Relaxed structures from a DFT study of C on Si's site at the threading edge (a-type) dislocation in SiC (P63mc)

They can include metastable forms and reference structures, such as a clean host or a free molecule. Learned potentials proposed many of the starting structures, and made any amorphous part.

The defect in the perfect supercell (C241Si239, charge -2), relaxed in r2SCAN:
480
Lattice="15.3883 -15.992 0 15.3883 15.992 0 0 0 10.0766" pbc="T T T"
Si 16.865 -13.408 -0.001
Si 6.157 -5.331 0.003
Si 9.232 -5.328 -0.001
Si 4.627 -2.669 0.007
Si 7.697 -2.663 0.003
Si 10.773 -2.664 0
Si 3.019 -0.052 0.044
Si 6.144 -0.001 0.004
Si 9.231 0.002 0.002
Si 12.31 0.002 -0.001
Si 4.596 2.636 0.001
Si 7.686 2.663 0.001
Si 10.769 2.669 0
Si 13.854 8.014 -0.001
Si 16.926 8.009 0
Si 20.003 8 0
Si 15.403 10.696 0.001
Si 18.463 10.676 0.004
Si 13.888 13.422 -0.001
Si 16.943 13.406 0.045
C 0.647 -0.374 0.271
C 0.066 -0.038 1.732
C 13.842 -13.326 1.861
C 16.924 -13.341 1.882
C 12.305 -10.656 1.88
C 15.386 -10.666 1.88
C 18.459 -10.675 1.886
C 7.695 -7.996 1.887
C 10.771 -7.993 1.885
C 13.849 -7.997 1.883
C 16.925 -8.002 1.884
C 20.001 -8.004 1.886
C 6.162 -5.333 1.892
C 9.236 -5.33 1.889
C 12.312 -5.33 1.886
C 15.389 -5.333 1.885
C 18.465 -5.335 1.885
C 21.542 -5.334 1.885
C 24.622 -5.328 1.884
C 4.629 -2.67 1.9
C 7.702 -2.666 1.892
C 10.776 -2.665 1.889
C 13.851 -2.665 1.887
C 16.926 -2.667 1.885
C 20.002 -2.668 1.884
C 23.079 -2.667 1.883
C 26.16 -2.662 1.88
C 3.116 -0.003 1.918
C 6.166 -0.004 1.896
C 9.238 0.001 1.891
C 12.312 0.002 1.888
C 15.387 0.001 1.887
C 18.462 0 1.885
C 21.536 -0.001 1.883
C 24.61 0 1.879
C 27.693 0.004 1.861
C 4.615 2.662 1.891
C 7.694 2.665 1.891
C 10.772 2.668 1.889
C 13.848 2.669 1.888
C 16.924 2.668 1.887
C 20 2.666 1.885
C 23.077 2.665 1.881
C 26.154 2.667 1.873
C 6.153 5.328 1.889
C 9.233 5.334 1.888
C 12.31 5.336 1.888
C 15.387 5.335 1.888
C 18.464 5.333 1.887
C 21.542 5.331 1.885
C 24.618 5.332 1.882
C 7.693 7.996 1.887
C 10.774 8.004 1.887
C 13.85 8.003 1.889
C 16.928 8.001 1.89
C 20.007 7.995 1.89
C 12.317 10.675 1.886
C 15.391 10.667 1.891
C 18.476 10.657 1.895
C 13.859 13.337 1.882
C 16.949 13.296 1.919
Si 15.38 -14.264 2.441
Si 29.275 -0.857 2.441
Si 13.846 -11.565 2.499
Si 16.915 -11.574 2.513
Si 9.234 -8.887 2.515
Si 12.309 -8.89 2.514
Si 15.386 -8.898 2.513
Si 18.461 -8.9 2.515
Si 21.542 -8.889 2.517
Si 7.696 -6.22 2.52
Si 10.772 -6.221 2.517
Si 13.85 -6.225 2.515
Si 16.926 -6.228 2.515
Si 20.004 -6.227 2.515
Si 23.086 -6.218 2.515
Si 6.16 -3.555 2.524
Si 9.235 -3.554 2.521
Si 12.312 -3.555 2.518
Si 15.389 -3.558 2.516
Si 18.466 -3.558 2.515
Si 21.545 -3.555 2.514
Si 24.628 -3.547 2.513
Si 1.554 -0.897 2.457
Si 4.624 -0.889 2.536
Si 7.696 -0.888 2.523
Si 10.772 -0.888 2.52
Si 13.849 -0.889 2.518
Si 16.926 -0.89 2.517
Si 20.003 -0.89 2.515
Si 23.083 -0.887 2.513
Si 26.169 -0.879 2.498
Si 3.075 1.761 2.524
Si 6.149 1.772 2.522
Si 9.23 1.778 2.52
Si 12.309 1.78 2.519
Si 15.387 1.779 2.518
Si 18.464 1.778 2.516
Si 21.543 1.777 2.513
Si 24.624 1.776 2.507
Si 27.705 1.772 2.493
Si 4.61 4.432 2.518
Si 7.691 4.442 2.519
Si 10.771 4.447 2.519
Si 13.848 4.448 2.518
Si 16.926 4.447 2.518
Si 20.004 4.444 2.516
Si 23.083 4.441 2.513
Si 26.162 4.437 2.508
Si 9.235 7.113 2.517
Si 12.313 7.116 2.518
Si 15.389 7.117 2.519
Si 18.465 7.113 2.519
Si 21.544 7.107 2.518
Si 10.78 9.786 2.515
Si 13.855 9.787 2.518
Si 16.929 9.784 2.522
Si 20.007 9.774 2.522
Si 18.471 12.434 2.536
Si 12.324 12.461 2.513
Si 15.4 12.45 2.524
C 15.386 -14.238 4.365
C 13.846 -11.55 4.393
C 16.921 -11.564 4.413
C 9.233 -8.885 4.41
C 12.309 -8.884 4.408
C 15.387 -8.889 4.408
C 18.463 -8.894 4.411
C 21.543 -8.887 4.413
C 7.698 -6.22 4.415
C 10.773 -6.219 4.412
C 13.85 -6.221 4.41
C 16.926 -6.224 4.41
C 20.003 -6.225 4.411
C 23.083 -6.219 4.411
C 6.164 -3.557 4.418
C 9.237 -3.554 4.415
C 12.312 -3.554 4.413
C 15.388 -3.556 4.411
C 18.464 -3.557 4.411
C 21.541 -3.556 4.41
C 24.622 -3.551 4.408
C 1.548 -0.893 4.403
C 4.623 -0.892 4.431
C 7.698 -0.889 4.419
C 10.774 -0.888 4.415
C 13.849 -0.888 4.413
C 16.924 -0.89 4.411
C 20 -0.89 4.41
C 23.077 -0.889 4.407
C 26.157 -0.887 4.393
C 29.255 -0.875 4.365
C 3.077 1.771 4.42
C 6.155 1.775 4.418
C 9.233 1.778 4.416
C 12.31 1.779 4.414
C 15.386 1.778 4.413
C 18.463 1.777 4.411
C 21.54 1.776 4.409
C 24.617 1.777 4.404
C 27.694 1.778 4.391
C 4.615 4.436 4.415
C 7.694 4.443 4.415
C 10.772 4.445 4.414
C 13.849 4.446 4.414
C 16.925 4.445 4.413
C 20.002 4.443 4.412
C 23.08 4.442 4.409
C 26.157 4.442 4.404
C 9.235 7.111 4.413
C 12.312 7.113 4.414
C 15.389 7.112 4.415
C 18.466 7.11 4.415
C 21.544 7.108 4.413
C 10.777 9.781 4.412
C 13.853 9.78 4.415
C 16.93 9.778 4.418
C 20.008 9.773 4.418
C 15.393 12.444 4.42
C 18.474 12.437 4.431
C 12.319 12.451 4.413
Si 16.912 -13.355 5.035
Si 13.854 -13.338 5.011
Si 12.313 -10.668 5.028
Si 15.382 -10.675 5.031
Si 18.456 -10.678 5.037
Si 7.697 -7.997 5.036
Si 10.774 -7.998 5.034
Si 13.849 -8.003 5.033
Si 16.924 -8.006 5.034
Si 20 -8.005 5.035
Si 6.158 -5.33 5.041
Si 9.235 -5.331 5.038
Si 12.312 -5.333 5.035
Si 15.388 -5.336 5.034
Si 18.465 -5.337 5.034
Si 21.543 -5.334 5.034
Si 24.625 -5.324 5.034
Si 4.62 -2.666 5.048
Si 7.696 -2.665 5.041
Si 10.773 -2.666 5.038
Si 13.85 -2.667 5.036
Si 16.927 -2.668 5.035
Si 20.004 -2.668 5.033
Si 23.084 -2.664 5.032
Si 26.166 -2.654 5.031
Si 0.009 -0.005 5.029
Si 6.151 -0.003 5.048
Si 9.231 0 5.04
Si 12.31 0.001 5.037
Si 15.387 0.001 5.036
Si 18.465 -0.001 5.034
Si 21.543 -0.001 5.032
Si 24.626 -0.001 5.028
Si 27.709 0 5.011
Si 4.607 2.655 5.044
Si 7.689 2.664 5.04
Si 10.769 2.668 5.038
Si 13.848 2.669 5.037
Si 16.926 2.668 5.036
Si 20.005 2.666 5.034
Si 23.085 2.663 5.031
Si 26.166 2.66 5.028
Si 6.149 5.325 5.038
Si 9.231 5.334 5.037
Si 12.31 5.337 5.037
Si 15.388 5.338 5.037
Si 18.466 5.335 5.037
Si 21.545 5.331 5.035
Si 24.625 5.327 5.032
Si 7.693 7.996 5.036
Si 10.774 8.006 5.036
Si 13.851 8.008 5.038
Si 16.928 8.006 5.04
Si 20.006 8 5.039
Si 12.318 10.679 5.037
Si 15.393 10.677 5.044
Si 18.468 10.669 5.048
Si 13.866 13.354 5.035
Si 3.063 -0.008 5.052
Si 16.928 13.345 5.052
C 16.914 -13.354 6.936
C 13.849 -13.317 6.886
C 12.306 -10.659 6.915
C 15.384 -10.666 6.92
C 18.459 -10.676 6.926
C 7.694 -7.996 6.925
C 10.77 -7.993 6.922
C 13.848 -7.997 6.921
C 16.925 -8.002 6.923
C 20.001 -8.004 6.925
C 6.159 -5.331 6.93
C 9.235 -5.329 6.926
C 12.312 -5.33 6.924
C 15.388 -5.333 6.923
C 18.464 -5.335 6.923
C 21.541 -5.335 6.923
C 24.622 -5.328 6.923
C 4.625 -2.668 6.93
C 7.699 -2.665 6.93
C 10.774 -2.664 6.927
C 13.85 -2.665 6.925
C 16.926 -2.667 6.924
C 20.001 -2.668 6.923
C 23.078 -2.666 6.921
C 26.159 -2.661 6.92
C 3.062 -0.001 6.948
C 6.154 -0.001 6.935
C 9.233 0.002 6.929
C 12.311 0.002 6.927
C 15.386 0.001 6.925
C 18.461 0 6.923
C 21.536 -0.001 6.921
C 24.613 0.001 6.915
C 27.689 -0.006 6.886
C 30.752 0.014 6.914
C 4.612 2.657 6.931
C 7.692 2.665 6.929
C 10.771 2.668 6.927
C 13.848 2.669 6.926
C 16.924 2.668 6.925
C 20.001 2.666 6.923
C 23.078 2.666 6.92
C 26.158 2.664 6.915
C 6.152 5.326 6.927
C 9.233 5.334 6.927
C 12.311 5.336 6.926
C 15.387 5.336 6.926
C 18.463 5.334 6.926
C 21.541 5.332 6.923
C 24.619 5.331 6.92
C 7.693 7.995 6.925
C 10.775 8.004 6.926
C 13.852 8.004 6.927
C 16.927 8.002 6.929
C 20.004 7.998 6.928
C 12.318 10.675 6.927
C 15.393 10.672 6.931
C 18.467 10.667 6.935
C 16.921 13.342 6.948
C 13.865 13.352 6.936
Si 15.375 -12.456 7.554
Si 18.446 -12.466 7.559
Si 12.317 -12.446 7.553
Si 10.772 -9.774 7.552
Si 13.846 -9.781 7.552
Si 16.919 -9.787 7.554
Si 19.994 -9.788 7.556
Si 9.233 -7.107 7.556
Si 12.31 -7.111 7.554
Si 15.387 -7.115 7.553
Si 18.462 -7.116 7.554
Si 21.54 -7.113 7.555
Si 4.618 -4.439 7.565
Si 7.695 -4.441 7.56
Si 10.773 -4.442 7.557
Si 13.85 -4.445 7.555
Si 16.927 -4.446 7.554
Si 20.004 -4.446 7.554
Si 23.083 -4.442 7.553
Si 26.165 -4.43 7.554
Si 3.082 -1.778 7.573
Si 6.155 -1.777 7.565
Si 9.233 -1.776 7.56
Si 12.311 -1.776 7.557
Si 15.388 -1.777 7.555
Si 18.465 -1.778 7.554
Si 21.543 -1.778 7.553
Si 24.623 -1.772 7.551
Si 27.705 -1.758 7.554
Si 1.485 0.85 7.617
Si 4.599 0.877 7.579
Si 7.687 0.887 7.564
Si 10.769 0.891 7.559
Si 13.848 0.891 7.557
Si 16.925 0.89 7.555
Si 20.002 0.889 7.553
Si 23.081 0.887 7.551
Si 26.168 0.884 7.553
Si 29.206 0.905 7.59
Si 6.144 3.545 7.561
Si 9.228 3.556 7.559
Si 12.308 3.56 7.557
Si 15.387 3.56 7.556
Si 18.465 3.557 7.555
Si 21.544 3.554 7.553
Si 24.625 3.55 7.551
Si 7.689 6.217 7.557
Si 10.771 6.227 7.557
Si 13.849 6.23 7.558
Si 16.926 6.228 7.558
Si 20.004 6.223 7.557
Si 23.084 6.218 7.554
Si 9.233 8.889 7.555
Si 12.316 8.902 7.557
Si 15.39 8.902 7.561
Si 18.466 8.895 7.563
Si 21.545 8.886 7.559
Si 13.862 11.582 7.56
Si 16.929 11.573 7.58
Si 15.394 14.281 7.617
C 12.283 -12.393 9.443
C 15.367 -12.445 9.444
C 10.758 -9.754 9.446
C 13.844 -9.769 9.446
C 16.92 -9.783 9.448
C 12.309 -7.105 9.449
C 15.388 -7.11 9.448
C 18.463 -7.114 9.449
C 21.538 -7.116 9.45
C 13.851 -4.442 9.45
C 16.927 -4.444 9.449
C 20.002 -4.446 9.449
C 23.079 -4.445 9.448
C 26.162 -4.433 9.448
C 18.463 -1.777 9.449
C 21.537 -1.778 9.447
C 24.611 -1.777 9.445
C 27.692 -1.757 9.444
C 19.993 0.89 9.448
C 23.056 0.889 9.445
C 26.104 0.887 9.442
C 29.053 0.993 9.362
C 21.535 3.556 9.448
C 24.608 3.559 9.444
C 23.077 6.222 9.449
C 18.431 -12.49 9.452
C 19.991 -9.793 9.452
C 9.229 -7.101 9.451
C 4.627 -4.448 9.459
C 7.698 -4.441 9.455
C 10.774 -4.44 9.452
C 3.119 -1.799 9.451
C 6.168 -1.78 9.459
C 9.239 -1.775 9.454
C 12.313 -1.775 9.452
C 15.388 -1.776 9.45
C 1.447 0.76 9.538
C 4.607 0.869 9.467
C 7.696 0.887 9.457
C 10.773 0.892 9.454
C 13.848 0.892 9.451
C 16.922 0.891 9.45
C 6.145 3.546 9.455
C 9.23 3.557 9.454
C 12.309 3.56 9.452
C 15.385 3.559 9.451
C 18.461 3.557 9.45
C 7.689 6.217 9.452
C 10.772 6.229 9.452
C 13.848 6.229 9.453
C 16.924 6.226 9.453
C 20.002 6.221 9.451
C 9.232 8.888 9.45
C 12.318 8.907 9.452
C 15.389 8.901 9.455
C 18.468 8.888 9.457
C 21.545 8.883 9.453
C 13.876 11.606 9.452
C 16.94 11.571 9.467
C 15.452 14.359 9.537
Si 13.814 -13.362 10.035
Si 27.71 0.046 10.035
Si 12.296 -10.652 10.066
Si 15.377 -10.683 10.067
Si 18.444 -10.701 10.072
Si 7.693 -7.995 10.074
Si 10.766 -7.991 10.072
Si 13.848 -8.002 10.071
Si 16.924 -8.011 10.071
Si 19.997 -8.012 10.073
Si 12.311 -5.332 10.074
Si 15.389 -5.336 10.072
Si 18.465 -5.338 10.072
Si 21.543 -5.336 10.072
Si 24.628 -5.323 10.072
Si 13.85 -2.666 10.074
Si 16.927 -2.668 10.073
Si 20.004 -2.668 10.072
Si 23.083 -2.665 10.07
Si 26.171 -2.646 10.067
Si 15.386 0.002 10.074
Si 18.461 0.001 10.073
Si 21.534 0.001 10.07
Si 24.602 0.005 10.066
Si 13.847 2.67 10.075
Si 16.924 2.669 10.074
Si 20.001 2.667 10.072
Si 23.078 2.666 10.068
Si 26.158 2.664 10.055
Si 6.146 5.32 10.075
Si 9.231 5.335 10.075
Si 12.31 5.34 10.075
Si 15.386 5.34 10.075
Si 18.463 5.337 10.075
Si 21.541 5.332 10.072
Si 24.618 5.331 10.068
Si 7.693 7.995 10.074
Si 10.778 8.012 10.074
Si 12.332 10.701 10.072

The defect in the perfect supercell (C241Si239, charge -1, net moment 1 μB), relaxed in r2SCAN:
480
Lattice="15.3883 -15.992 0 15.3883 15.992 0 0 0 10.0766" pbc="T T T"
Si 16.87 -13.396 0.005
Si 6.158 -5.332 0.003
Si 9.233 -5.329 0
Si 4.628 -2.671 0.009
Si 7.698 -2.665 0.003
Si 10.774 -2.665 0
Si 3.07 -0.026 0.023
Si 6.151 -0.003 0.005
Si 9.232 0.001 0.002
Si 12.31 0.002 -0.001
Si 4.602 2.651 0.002
Si 7.689 2.665 0.001
Si 10.77 2.669 0
Si 6.148 5.323 -0.001
Si 9.232 5.335 -0.001
Si 12.31 5.338 -0.001
Si 15.386 5.337 -0.001
Si 13.852 8.009 0
Si 16.926 8.005 0
Si 20.004 7.999 0
Si 15.394 10.684 0.002
Si 18.467 10.669 0.005
Si 16.946 13.348 0.023
Si 13.879 13.411 0.005
C 0.371 -0.214 0.158
C 0.071 -0.041 1.704
C 13.845 -13.331 1.863
C 16.927 -13.337 1.885
C 12.307 -10.66 1.88
C 15.387 -10.668 1.881
C 18.46 -10.675 1.887
C 7.694 -7.996 1.887
C 10.771 -7.995 1.885
C 13.849 -7.999 1.884
C 16.926 -8.003 1.885
C 20.002 -8.003 1.886
C 6.16 -5.332 1.892
C 9.235 -5.33 1.889
C 12.312 -5.331 1.887
C 15.389 -5.334 1.886
C 18.465 -5.335 1.885
C 21.543 -5.334 1.885
C 24.623 -5.328 1.885
C 4.627 -2.67 1.9
C 7.7 -2.666 1.892
C 10.775 -2.665 1.889
C 13.851 -2.666 1.887
C 16.927 -2.667 1.886
C 20.003 -2.668 1.885
C 23.081 -2.666 1.883
C 26.163 -2.662 1.881
C 3.1 -0.01 1.904
C 6.162 -0.003 1.895
C 9.236 0.001 1.891
C 12.311 0.001 1.888
C 15.387 0 1.887
C 18.463 -0.001 1.886
C 21.539 -0.001 1.883
C 24.615 0 1.88
C 27.699 0.004 1.863
C 4.615 2.66 1.891
C 7.694 2.666 1.89
C 10.772 2.668 1.889
C 13.848 2.668 1.888
C 16.925 2.667 1.887
C 20.001 2.666 1.885
C 23.078 2.665 1.881
C 26.156 2.666 1.874
C 6.153 5.327 1.889
C 9.233 5.334 1.888
C 12.311 5.335 1.888
C 15.387 5.335 1.888
C 18.464 5.333 1.887
C 21.541 5.331 1.885
C 24.619 5.331 1.882
C 7.694 7.996 1.887
C 10.774 8.003 1.887
C 13.851 8.003 1.889
C 16.927 8 1.889
C 20.006 7.996 1.889
C 12.317 10.674 1.887
C 15.392 10.668 1.891
C 18.472 10.66 1.894
C 13.857 13.332 1.884
C 16.948 13.314 1.904
Si 15.385 -14.252 2.445
Si 29.267 -0.868 2.445
Si 13.847 -11.563 2.502
Si 16.918 -11.567 2.517
Si 9.234 -8.887 2.515
Si 12.31 -8.89 2.514
Si 15.386 -8.895 2.514
Si 18.462 -8.897 2.516
Si 21.543 -8.888 2.518
Si 7.697 -6.221 2.52
Si 10.773 -6.221 2.518
Si 13.85 -6.224 2.516
Si 16.927 -6.227 2.516
Si 20.004 -6.225 2.516
Si 23.085 -6.218 2.516
Si 6.161 -3.556 2.526
Si 9.236 -3.555 2.521
Si 12.312 -3.556 2.518
Si 15.389 -3.557 2.517
Si 18.466 -3.558 2.516
Si 21.545 -3.555 2.515
Si 24.626 -3.548 2.514
Si 1.556 -0.898 2.508
Si 4.625 -0.892 2.534
Si 7.697 -0.889 2.523
Si 10.773 -0.888 2.52
Si 13.85 -0.889 2.518
Si 16.926 -0.89 2.517
Si 20.004 -0.89 2.515
Si 23.083 -0.888 2.513
Si 26.168 -0.881 2.501
Si 3.075 1.766 2.522
Si 6.153 1.774 2.522
Si 9.232 1.778 2.521
Si 12.31 1.779 2.519
Si 15.387 1.778 2.518
Si 18.465 1.777 2.517
Si 21.543 1.776 2.514
Si 24.623 1.776 2.508
Si 27.702 1.774 2.496
Si 4.612 4.435 2.519
Si 7.693 4.443 2.52
Si 10.772 4.446 2.519
Si 13.849 4.446 2.519
Si 16.926 4.445 2.518
Si 20.004 4.443 2.517
Si 23.082 4.441 2.514
Si 26.16 4.438 2.509
Si 9.235 7.112 2.518
Si 12.312 7.115 2.519
Si 15.388 7.114 2.52
Si 18.466 7.111 2.519
Si 21.544 7.107 2.518
Si 10.778 9.783 2.516
Si 13.853 9.783 2.519
Si 16.929 9.779 2.522
Si 20.008 9.773 2.522
Si 15.397 12.448 2.522
Si 18.474 12.435 2.534
Si 12.319 12.455 2.517
C 15.386 -14.238 4.366
C 13.847 -11.552 4.396
C 16.922 -11.566 4.416
C 9.232 -8.885 4.41
C 12.309 -8.885 4.408
C 15.387 -8.891 4.409
C 18.463 -8.895 4.412
C 21.544 -8.887 4.413
C 7.696 -6.219 4.415
C 10.773 -6.219 4.412
C 13.85 -6.222 4.411
C 16.927 -6.225 4.411
C 20.004 -6.225 4.412
C 23.084 -6.219 4.412
C 6.16 -3.555 4.42
C 9.236 -3.554 4.416
C 12.312 -3.554 4.413
C 15.388 -3.556 4.412
C 18.465 -3.558 4.411
C 21.542 -3.556 4.41
C 24.623 -3.551 4.409
C 1.54 -0.888 4.412
C 4.619 -0.89 4.429
C 7.696 -0.888 4.418
C 10.773 -0.888 4.415
C 13.849 -0.889 4.413
C 16.925 -0.89 4.412
C 20.001 -0.89 4.41
C 23.079 -0.889 4.407
C 26.158 -0.886 4.395
C 29.256 -0.874 4.365
C 3.078 1.77 4.418
C 6.156 1.775 4.418
C 9.233 1.778 4.416
C 12.31 1.778 4.414
C 15.387 1.778 4.413
C 18.463 1.777 4.412
C 21.54 1.776 4.409
C 24.618 1.777 4.404
C 27.694 1.779 4.392
C 4.615 4.437 4.415
C 7.695 4.443 4.415
C 10.772 4.445 4.414
C 13.849 4.445 4.414
C 16.925 4.444 4.413
C 20.003 4.443 4.412
C 23.08 4.442 4.409
C 26.157 4.442 4.404
C 9.236 7.111 4.413
C 12.312 7.112 4.414
C 15.389 7.111 4.415
C 18.465 7.11 4.414
C 21.543 7.108 4.413
C 10.777 9.781 4.412
C 13.853 9.779 4.415
C 16.929 9.777 4.417
C 20.007 9.774 4.418
C 15.394 12.443 4.418
C 18.47 12.44 4.429
C 12.32 12.451 4.416
Si 16.914 -13.352 5.035
Si 13.85 -13.335 5.012
Si 12.311 -10.667 5.029
Si 15.382 -10.673 5.033
Si 18.458 -10.675 5.038
Si 7.696 -7.997 5.037
Si 10.773 -7.998 5.034
Si 13.849 -8.002 5.034
Si 16.924 -8.005 5.035
Si 20.001 -8.004 5.036
Si 6.158 -5.331 5.041
Si 9.235 -5.331 5.038
Si 12.312 -5.333 5.036
Si 15.388 -5.335 5.035
Si 18.465 -5.336 5.035
Si 21.543 -5.333 5.035
Si 24.624 -5.325 5.035
Si 4.62 -2.666 5.048
Si 7.696 -2.665 5.042
Si 10.773 -2.666 5.038
Si 13.85 -2.667 5.036
Si 16.927 -2.668 5.035
Si 20.004 -2.668 5.034
Si 23.083 -2.665 5.033
Si 26.164 -2.655 5.032
Si -0.002 0.001 5.032
Si 6.154 -0.001 5.046
Si 9.233 0.001 5.04
Si 12.31 0.001 5.038
Si 15.388 0 5.036
Si 18.465 -0.001 5.035
Si 21.543 -0.001 5.033
Si 24.623 0 5.028
Si 27.705 0.002 5.012
Si 4.612 2.659 5.041
Si 7.692 2.665 5.04
Si 10.771 2.668 5.038
Si 13.849 2.668 5.037
Si 16.926 2.667 5.036
Si 20.004 2.665 5.034
Si 23.083 2.664 5.032
Si 26.162 2.662 5.028
Si 6.152 5.327 5.038
Si 9.233 5.334 5.038
Si 12.311 5.336 5.037
Si 15.388 5.335 5.037
Si 18.465 5.333 5.037
Si 21.544 5.33 5.035
Si 24.623 5.328 5.032
Si 7.694 7.997 5.036
Si 10.775 8.004 5.037
Si 13.851 8.004 5.038
Si 16.928 8.002 5.039
Si 20.006 7.998 5.039
Si 12.317 10.676 5.039
Si 15.391 10.671 5.041
Si 18.468 10.665 5.045
Si 13.865 13.351 5.035
Si 3.07 -0.003 5.053
Si 16.926 13.337 5.053
C 16.915 -13.356 6.94
C 13.849 -13.32 6.891
C 12.306 -10.659 6.916
C 15.384 -10.667 6.921
C 18.459 -10.676 6.928
C 7.694 -7.995 6.925
C 10.77 -7.994 6.922
C 13.848 -7.998 6.922
C 16.926 -8.002 6.924
C 20.002 -8.004 6.925
C 6.157 -5.33 6.93
C 9.234 -5.329 6.926
C 12.311 -5.331 6.925
C 15.388 -5.333 6.924
C 18.465 -5.335 6.924
C 21.542 -5.334 6.924
C 24.623 -5.328 6.924
C 4.622 -2.666 6.934
C 7.697 -2.665 6.93
C 10.773 -2.664 6.927
C 13.85 -2.666 6.925
C 16.926 -2.667 6.924
C 20.002 -2.668 6.923
C 23.08 -2.666 6.922
C 26.161 -2.66 6.921
C 3.062 -0.001 6.95
C 6.153 -0.001 6.934
C 9.233 0.001 6.929
C 12.31 0.002 6.927
C 15.387 0.001 6.925
C 18.462 -0.001 6.923
C 21.538 -0.001 6.921
C 24.615 0.001 6.916
C 27.691 -0.004 6.891
C 30.752 0.014 6.915
C 4.612 2.658 6.929
C 7.693 2.666 6.929
C 10.771 2.668 6.927
C 13.848 2.668 6.926
C 16.925 2.667 6.925
C 20.001 2.666 6.923
C 23.078 2.666 6.92
C 26.157 2.665 6.915
C 6.153 5.327 6.927
C 9.233 5.334 6.927
C 12.311 5.335 6.926
C 15.387 5.335 6.926
C 18.464 5.333 6.926
C 21.541 5.332 6.924
C 24.619 5.331 6.921
C 7.694 7.995 6.925
C 10.775 8.003 6.926
C 13.851 8.003 6.927
C 16.927 8.001 6.928
C 20.004 7.999 6.928
C 12.319 10.675 6.928
C 15.392 10.671 6.929
C 18.466 10.667 6.933
C 16.921 13.343 6.95
C 13.867 13.352 6.94
Si 15.374 -12.453 7.553
Si 18.448 -12.462 7.558
Si 12.314 -12.443 7.551
Si 10.771 -9.774 7.552
Si 13.846 -9.78 7.552
Si 16.92 -9.784 7.554
Si 19.996 -9.785 7.557
Si 9.233 -7.107 7.556
Si 12.31 -7.11 7.554
Si 15.387 -7.114 7.554
Si 18.463 -7.115 7.555
Si 21.54 -7.112 7.555
Si 4.619 -4.441 7.564
Si 7.696 -4.442 7.56
Si 10.773 -4.443 7.557
Si 13.85 -4.444 7.556
Si 16.927 -4.446 7.555
Si 20.004 -4.446 7.554
Si 23.082 -4.442 7.554
Si 26.163 -4.431 7.554
Si 3.082 -1.778 7.573
Si 6.157 -1.777 7.564
Si 9.234 -1.776 7.56
Si 12.311 -1.777 7.557
Si 15.388 -1.778 7.556
Si 18.465 -1.778 7.554
Si 21.543 -1.778 7.553
Si 24.622 -1.773 7.552
Si 27.703 -1.759 7.553
Si 1.487 0.851 7.608
Si 4.605 0.882 7.567
Si 7.691 0.888 7.562
Si 10.771 0.891 7.559
Si 13.848 0.89 7.557
Si 16.925 0.889 7.556
Si 20.002 0.888 7.554
Si 23.08 0.887 7.551
Si 26.164 0.886 7.55
Si 29.207 0.905 7.586
Si 6.147 3.549 7.559
Si 9.23 3.556 7.558
Si 12.309 3.558 7.558
Si 15.387 3.558 7.557
Si 18.465 3.556 7.556
Si 21.543 3.554 7.553
Si 24.623 3.551 7.551
Si 7.69 6.218 7.557
Si 10.772 6.226 7.557
Si 13.849 6.227 7.558
Si 16.926 6.225 7.558
Si 20.004 6.221 7.557
Si 23.083 6.218 7.554
Si 9.233 8.889 7.556
Si 12.315 8.9 7.557
Si 15.389 8.897 7.559
Si 18.465 8.891 7.561
Si 21.544 8.885 7.559
Si 13.86 11.577 7.558
Si 16.927 11.565 7.566
Si 15.395 14.279 7.608
C 12.289 -12.404 9.442
C 15.371 -12.449 9.445
C 10.761 -9.759 9.446
C 13.845 -9.773 9.447
C 16.921 -9.784 9.449
C 12.31 -7.106 9.449
C 15.388 -7.111 9.449
C 18.463 -7.114 9.45
C 16.927 -4.445 9.45
C 20.003 -4.446 9.449
C 23.08 -4.445 9.449
C 26.163 -4.433 9.449
C 18.464 -1.778 9.449
C 21.539 -1.778 9.448
C 24.615 -1.776 9.446
C 27.698 -1.758 9.445
C 19.995 0.889 9.449
C 23.062 0.889 9.445
C 26.117 0.888 9.441
C 29.098 0.967 9.38
C 21.537 3.556 9.448
C 24.61 3.558 9.444
C 23.078 6.222 9.449
C 18.433 -12.49 9.452
C 19.991 -9.793 9.452
C 9.23 -7.102 9.451
C 21.538 -7.116 9.45
C 4.624 -4.445 9.458
C 7.697 -4.441 9.455
C 10.773 -4.441 9.452
C 13.851 -4.443 9.45
C 3.103 -1.791 9.464
C 6.164 -1.779 9.459
C 9.237 -1.776 9.454
C 12.312 -1.776 9.452
C 15.388 -1.777 9.451
C 4.609 0.879 9.459
C 7.693 0.888 9.456
C 10.772 0.891 9.453
C 13.848 0.891 9.452
C 16.923 0.89 9.45
C 6.146 3.547 9.454
C 9.231 3.557 9.453
C 12.309 3.559 9.453
C 15.386 3.558 9.452
C 18.461 3.557 9.45
C 7.69 6.217 9.452
C 10.773 6.228 9.452
C 13.849 6.228 9.453
C 16.925 6.225 9.453
C 20.001 6.222 9.451
C 9.233 8.888 9.451
C 12.319 8.907 9.453
C 15.389 8.899 9.454
C 18.466 8.89 9.455
C 21.544 8.885 9.453
C 13.876 11.605 9.452
C 16.932 11.563 9.459
C 1.428 0.742 9.552
C 15.459 14.384 9.552
Si 13.818 -13.36 10.039
Si 27.71 0.041 10.039
Si 12.298 -10.655 10.067
Si 15.379 -10.68 10.068
Si 18.445 -10.695 10.073
Si 7.694 -7.996 10.074
Si 10.768 -7.993 10.072
Si 13.848 -8.002 10.071
Si 16.924 -8.008 10.072
Si 19.998 -8.01 10.074
Si 12.311 -5.333 10.074
Si 15.389 -5.336 10.073
Si 18.465 -5.337 10.073
Si 21.543 -5.335 10.073
Si 24.626 -5.324 10.073
Si 13.85 -2.667 10.075
Si 16.927 -2.668 10.073
Si 20.004 -2.668 10.072
Si 23.083 -2.665 10.071
Si 26.169 -2.65 10.068
Si 15.387 0.001 10.074
Si 18.462 0 10.073
Si 21.536 0 10.071
Si 24.607 0.005 10.066
Si 13.848 2.669 10.075
Si 16.925 2.668 10.074
Si 20.001 2.667 10.072
Si 23.078 2.666 10.068
Si 26.157 2.665 10.056
Si 18.463 5.335 10.075
Si 21.541 5.332 10.073
Si 24.618 5.331 10.069
Si 7.693 7.996 10.074
Si 10.777 8.01 10.075
Si 12.327 10.697 10.073
